formula & space group & case & expt. & functional & remark & result \\
\hline
Ba$_3$NSn & P6$_3$/mmc & - & - & HSE & - & calculated E$_{gap}$ 0.0 eV \\
CN$_2$NbTa$_2$ & P3m1 & (11-20)-oriented surface, 4.4 Å slab & - & optB88-vdW & doubtful: it includes the strain energy of another functional's geometry & E$_{surf}$ 3.3 J m-2 \\
Ba$_2$IrO$_4$ & I4/mmm & (001)-oriented surface, 19.8 Å slab & - & r²SCAN & - & work function 2.2 eV \\
GaMgRu & - & (110)-oriented film, about 14 Å thick, with aluminum in place of the outermost gallium & - & HSE & - & work function 4.3 eV \\
Au$_2$GaSr & P6$_3$/mmc & platinum dopant on a gold site (PtAu), substituted fraction x = 1/16 & - & HSE & - & substitution energy -0.8 eV \\
IrK$_2$O$_4$ & C2/m & (001)-oriented surface, 5.8 Å slab & - & HSE & doubtful: it includes the strain energy of another functional's geometry & E$_{surf}$ 0.4 J m-2 \\
CrFe$_2$V & F-43m & (110)-oriented surface, 6.0 Å slab & - & SOGGA & doubtful & work function 4.9 eV \\
NbMoSeTe3 & P3m1 & neutral F interstitial, 24-atom cell & - & optB86b-vdW & - & mean density of states in a window of roughly ±0.4 eV centred on E$_F$ 0.533 states/eV per atom; net μ$_{spin}$ per cell 0.003 μ_B; maximum local spin moment 0.001 μ_B \\
Fe$_7$InN$_2$ & Fm-3m & zinc dopant on an indium site (ZnIn), substituted fraction x = 1/4 & - & GGA-PBEsol & doubtful & net μ$_{spin}$ per cell 45.35 μ_B \\
ordered TaW$_{2.5}$Mo$_{0.5}$N$_4$ & P1 & neutral tungsten vacancy defect (VW) (site 2 of 5), 32-site supercell, all Δμ = 0 relative to the elemental phases & - & r²SCAN & - & defect formation enthalpy ΔH$_f$ -2.1 eV \\
chalcopyrite AgAlSe$_2$ & I-42d & lead dopant on a silver site (PbAg), substituted fraction x = 1/10 & undoped AgAlSe2 (chalcopyrite, I-42d): band gap = 2.55 eV & HSE & - & calculated widest DOS gap near the Fermi level E$_F$ 2.250 eV; calculated HOMO-LUMO gap 0.000 eV \\
C$_3$SiZr$_4$ & P6$_3$/mmc & neutral silicon vacancy defect (VSi), 64 atoms/cell & - & HISS & doubtful & mean density of states in a window of roughly ±0.4 eV centred on E$_F$ 0.187 states/eV per atom \\
Ba8N4BrClI2 & P2/m & - & - & SevenNet-0 (machine-learned potential) & - & arithmetic mean of the Voigt and Reuss shear moduli 14.82 GPa; Young's modulus (Voigt–Reuss–Hill average) 39.27 GPa; ω$_{max}$(Γ) of the simulation cell 310.1 cm^-1; energy relative to the composition-weighted average of Ba$_4$N$_2$BrI and Ba$_4$N$_2$ClI in their R-3m forms 1.758 meV per atom; ν$_{VRH}$ 0.325; longitudinal wave velocity of the polycrystalline aggregate 3.342 km/s \\
ordered Sc$_{0.125}$In$_{0.125}$Al$_{0.75}$N & P3m1 & - & - & MGGAC & - & calculated widest DOS gap near the Fermi level E$_F$ 2.025 eV; calculated HOMO-LUMO gap 2.025 eV \\
Mg2HfO4 & C2/m & (100) surface, 10.6 Å film & - & rev-vdW-DF2 & doubtful: it includes the strain energy of another functional's geometry & E$_{surf}$ 0.9 J m-2 \\
Ga$_2$STe$_2$ & Imm2 & neutral sulfur antisite on the tellurium site (STe), 35-site supercell, all Δμ = 0 relative to the elemental phases & - & r²SCAN & - & defect formation enthalpy ΔH$_f$ -0.5 eV \\
Sc4Rh2CoPd & R-3m & (10-10) surface, 3.9 Å film & - & r²SCAN & - & ⟨d$_{NN}$⟩ 2.494 Å; geometric slab thickness excluding atomic radii 3.096 Å; shortest interatomic distance 2.153 Å \\
Hf$_3$S$_3$Se$_2$Te & P3m1 & neutral sulfur antisite on the tellurium site (STe), 36 atoms/cell & - & r²SCAN+D3(BJ) & - & average outward displacement of the defect's nearest neighbors -0.058 Å; maximum host-atom displacement Δr$_{max}$ 0.058 Å \\
C$_2$MnO$_6$ & R-3 & 2D form, 1L & - & r²SCAN+rVV10 & - & conduction band minimum below the vacuum level 5.7 eV \\
Hf2AgZn2 & P4/mbm & neutral Hf vacancy, 30-atom cell & - & r²SCAN & - & mean density of states in a window of roughly ±0.4 eV centred on E$_F$ 0.642 states/eV per atom \\
AgGaOS & P2$_1$/c & - & - & GGA-PBEsol & - & directionally averaged hole effective mass (harmonic mean) 1.107 m0 \\
CIn$_2$Ti$_4$ & I4$_1$/amd & (001)-oriented surface, 19.1 Å slab & - & BLYP & - & work function 3.7 eV \\
ordered Ga$_{0.125}$Al$_{0.875}$As & Amm2 & silicon dopant on an aluminum site (SiAl) (site 4 of 4), substituted fraction x = 1/21 & - & GGA-PBEsol & doubtful & substitution energy 1.6 eV \\
Zr4RuPt3Ge4 & Pm & - & - & PET-OMat-S (machine-learned potential) & - & ΔE$_f$ -0.9 eV atom⁻¹ \\